According to MACE-MPA-0 (machine-learned potential), ZrPbSr2O6 [Fm-3m] has a heat of formation of -2.57 eV/atom.
According to DFT-PBE, ZrHfN2 [P-6m2] (biaxial ε_∥ = -1.5%, (11-20) plane) has a V/N of 11.7 A^3/atom.